DFT results

With r2SCAN, we obtain for an O atom (neighbours Zn at 2.05 Å (which has 4 O), In at 2.13 Å (5 O), In at 2.18 Å (5 O), In at 2.27 Å (4 O); 2.99 Å from the defect) at an O vacancy (charge +1; the missing O was bonded to 3 In; nearest metals In at 2.1 Å, In at 2.2 Å, In at 2.3 Å, Zn at 2.9 Å and Ga at 3.4 Å) in amorphous InGaZnO4 cooled from the melt at 3 K/ps (remark: not checked against measurements; a learned potential made the glass; this form is never the stable one in HSE06) a one-third of the trace of the ¹⁷O hyperfine tensor of -120 MHz, a ¹⁷O hyperfine tensor eigenvalue closest to zero of -107 MHz, a principal ¹⁷O HFCC (middle in magnitude) of -107 MHz and a ¹⁷O hyperfine principal value (largest in magnitude) of -145 MHz.